First-principles data

crystal; space group; system; functional; remark; result
GaAlNAs; Pmm2; uniaxial [100] strain of -0.75%; r²SCAN; -; "longest As bond length in the first coordination shell 2.378 Å; average transverse strain 0.250 %"
SD-Li₂PNO₂; -; under biaxial strain of +1% in the (010) plane; SevenNet-0 (machine-learned potential); -; "E(ε) − E(0) 1.082 meV/atom; mean biaxial stress (tension positive) 1.736 GPa"
Ga₄C; Pm3̄m; -; PBE; -; lowest ω_opt(Γ) (< 0 if imaginary) -150.9 cm^-1
ordered Ta₀.₅Nb₀.₅N; P6̄; -; revTPSS; doubtful: it includes the strain energy of another functional's geometry; ΔHf -1.14 eV per atom
Ti₅Nb₂NiSi₈; Pm; under biaxial strain of +1% in the (001) plane; PET-OMat-S (machine-learned potential); -; cell volume per atom 15.1 Å3/atom
Cd₂ZnSe₃; P3m1; -; Stillinger-Weber (force field); -; K0 58 GPa
Ga₂InHf₂N₅; R3̄m; -; SevenNet-l3i5 (machine-learned potential); -; ΔHf -0.67 eV per atom
Ga₃As₂N; Cc; lattice parameters set to Ga₃P₂N values; PBEsol; -; effective mass of electrons 0.08 m_e
YSc₂AlN₄; R3m; -; r²SCAN; -; "lowest ω_opt(Γ) (< 0 if imaginary) 122.4 cm^-1; average high-frequency dielectric constant 8.570; long-wavelength refractive index n∞ averaged over polarisation directions 2.927"
ScNiZn; Cmcm; -; AM05; -; electronic density of states near the Fermi level (within about 0.2 eV) 0.606 states/eV per atom
wurtzite ZnS; P6₃mc; under biaxial strain of +1% in the (0001) plane; PBE; -; "E(ε) − E(0) 1.523 meV/atom; mean biaxial stress (tension positive) 1.384 GPa"
PtCoAl₂; P4/mmm; -; SevenNet-0 (machine-learned potential); -; K0 169 GPa
ZrTiO4; Pmmn; -; LDA; -; effective mass of electrons 0.84 m_e
ZnSnO₃; R3c; uniaxial [0001] strain of +0.75%; PBE; doubtful; hole conductivity effective mass (directional harmonic mean) 2.264 m_e
Cu3Co2Ni; P-3m1; -; PBE; -; "electronic density of states near the Fermi level (within about 0.2 eV) 0.996 states/eV per atom; spin polarization around the Fermi energy -70.51 %; highest spin moment of any atom 1.507 μ_B"
TaTiN₂; P6̄; -; PBE; -; electronic density of states near the Fermi level (within about 0.4 eV) 0.362 states/eV per atom